Computed values

compound  space group  theory  remark  ΔHf [eV per atom]
AuInZr2O6  Pmm2  SevenNet-0 (machine-learned potential)  -  -2.08
Zr₂GeSiO₈  #82  LDA  -  -3.22
In₃GaSe₃S  #156  PET-OMAD-S+D3(BJ) (machine-learned potential)  -  -0.47
In5BN6  P31m  PET-OMat-S (machine-learned potential)  -  -0.01
Sc₅AlN₆  #12  PBE  doubtful: it includes the strain energy of another functional's geometry  -1.77
Mn2BiP2  P63/mmc  rev-vdW-DF2  -  0.11
FeNiO₂  #12  revPBE  -  -0.83
As₄Ga₃AlN₈  #156  PET-OMat-S (machine-learned potential)  -  0.03